First-principles data

6-atom Zn cluster on the bare NiAl(110) surface, lowest-lying isomer found, unreacted with the support by RPBE (remark: the same calculation in r2SCAN+rVV10 missed its lab check; a larger cell may hold a lower, longer shape) => per-atom dissociation energy of the supported cluster into isolated adatoms 0.12 eV, single-atom removal energy, referenced to an isolated adatom on the surface 0.06 eV, per-atom energy with the bulk metal as zero -0.05 eV, cluster binding energy per atom with respect to atoms in vacuum (> 0 if bound) 0.79 eV, fragmentation energy into adsorbed clusters of 4 and 2 atoms 0.40 eV, fragmentation energy into adsorbed clusters of 3 and 3 atoms 0.31 eV